Simulation summary

## amorphous phase of In-Ga-Zn-O with 2:3:1 cation stoichiometry, Zn atom (bonded to 5 O at 1.92 to 2.23 Å), defect-free, melt-quenched sample 5
r2SCAN results
remark: such values missed their lab check; a learned potential made the glass
⁶⁷Zn NMR quadrupolar coupling parameter C_Q: 22.1 MHz
quadrupolar asymmetry parameter η_Q: 0.85

## amorphous phase of In-Ga-Zn-O with 3:1:1 cation stoichiometry, Ga atom (bonded to 4 O; 3.25 Å from the defect) at an O vacancy with one H 2.2 Å away (charge -1; as H on metal; the missing O was bonded to 2 In and 1 Zn; the metals nearest to the vacant site are In at 1.6 Å, Zn at 1.7 Å, In at 2.4 Å, Ga at 3.3 Å and In at 3.5 Å)
HSE06 on r²SCAN geometries results
remark: such values missed their lab check; a learned potential made the glass; it may ionize in a larger cell; metals trap two of the electrons, and in HSE06 such forms are almost never as stable as charge +1; the sign means little, as η is near 1
⁷¹Ga quadrupole coupling constant (C_Q): 22.8 MHz

## O interstitial near the SiO2–Si(001) interface, 0.1 Å into the amorphous SiO2 from interface 1, bonded to 2 Si at charge 0
HISS results
remark: one site in one model; shallow levels aren't counted
stable defect charge state q from VBM to CBM of Si: 0.00 e

## SiH2I adsorbed on a silicon-terminated Mo3Si(110) slab precovered with 14.8 fluorine atoms per nm², A = 1.35 nm²
RPBE//rev-vdW-DF2 results
remark: the same calculation in rev-vdW-DF2 missed its lab check on clean surfaces; the surface itself rearranges; the layer rearranges into a lower form than its reference; an adsorbed state may be short-lived; the layer has a lower arrangement that the search missed; may include a further rebuilding of the surface; the clean surface was searched harder than the layer
change in E_ads with respect to the pristine surface (positive = less strongly bound): 1.76 eV

## Si0.5Ge0.5(100)-(2×1), with one H on each dimer atom, intact adsorbed CH2, coverage 0.82 per nm²
r²SCAN on r²SCAN+rVV10 geometries results
remark: one random arrangement of the alloy; partly dissociated, with a bond stretched by over 18%; at best metastable, as a reacted form is lower; a bond of the surface opens
vacuum-level shift upon adsorption (vs. the adsorbate-free surface): -0.13 eV

## a-Ga-Zn-O (cation ratio Ga:Zn = 1:2), O atom (bonded to 2 Ga and 2 Zn at 1.88 to 2.11 Å), defect-free, melt-quenched sample 4
r2SCAN results
remark: such values missed their lab check; a learned potential made the glass
¹⁷O quadrupole coupling constant (C_Q): -3.27 MHz
quadrupolar asymmetry parameter η_Q: 0.54

## dicobalt hexacarbonyl tert-butylacetylene adsorbed on α-cristobalite SiO2(101) with 4.9 F per nm², coverage 0.61 × 10¹⁴ cm⁻², molecular state
r²SCAN+rVV10 results
remark: not checked against measurements
adsorbate binding energy E_b (more negative = stronger binding): -0.74 eV

## gaseous AlMe2(NH2), name: amidodimethylaluminium
binary-encounter-Bethe (BEB) theory on G0W0 levels//ωB97X-D3(BJ) results
remark: not checked against measurements
electron-impact ionisation rate coefficient for Maxwellian electrons at kT = 2 eV: 3.3e-16 m³/s
electron-impact ionisation rate coefficient for Maxwellian electrons at kT = 3 eV: 2.7e-15 m³/s
electron-impact ionisation rate coefficient for Maxwellian electrons at kT = 5 eV: 1.8e-14 m³/s
electron-impact ionisation rate coefficient for Maxwellian electrons at kT = 10 eV: 9.1e-14 m³/s

## RhCl3 + H2S → RhH(SH)Cl3 (gas phase, oxidative addition)
r²SCAN-D4//ωB97X-D3(BJ) results
remark: the same calculation in ωB97M-V missed its lab check on activation energies; a ground state's spin is unsure
ΔH‡ (298 K, singlet path, vs. separated reactants): -20.3 kJ/mol

## Al(acac)(CH3)2 adsorbed on Al/Cu-terminated θ-CuAl2(101), acac: acetylacetonate
detailed balance with unit sticking on r²SCAN+rVV10//rev-vdW-DF2 results
remark: the same calculation in rev-vdW-DF2 missed its lab check on binding energies
log₁₀ of the desorption rate coefficient in s⁻¹ at 200 °C: 6.3
log₁₀ of the desorption rate coefficient in s⁻¹ at 300 °C: 8.7
log₁₀ of the desorption rate coefficient in s⁻¹ at 400 °C: 10.4

## Ir(111), with a quarter layer of O in fcc hollows (2×2), band of the twist of CH2 bonded to C and Ir (mixed with the bend of CH bonded to two C and Pt; one mode per cell) at the reacting site after the step Pt(MeCp)Me3 → C9H15Pt* + H* (Pt(MeCp)Me3 dissociates at a C-H bond of the ring's methyl), 1.0 nm² cell
r²SCAN+rVV10 results
remark: not checked against measurements; the product may have lower forms
per-cell infrared absorption intensity for light polarized normal to the surface: 1.0 km/mol

## interstitial O near the interface of HfO2/SiO2 on Si(001) (model 2), 3.2 Å into the amorphous HfO2 from interface 3, the second interface of SiO2 with HfO2, bonded to 1 Hf + 1 Si at charge -2
HSE06 results
remark: one site in one model; shallow levels aren't counted; includes a wider rearrangement of the stack; the defect moves or rebonds away from this site
stable defect charge state q from VBM to CBM of Si: -2 e